r²SCAN on r²SCAN+rVV10 geometries predicts that an unsupported 10-cation-layer slab model of the rutile (P42/mnm) TiO2 (001) surface (+2% in-plane biaxial strain, unpassivated) (remark: not checked against measurements; these methods wrongly put other TiO2 phases below rutile) has an energy relative to the bulk rutile (P42/mnm) phase without strain of 405.7 meV per cation and an energy of the equally strained crystal that it was cut from relative to the bulk rutile (P42/mnm) phase without strain of 20.9 meV per cation.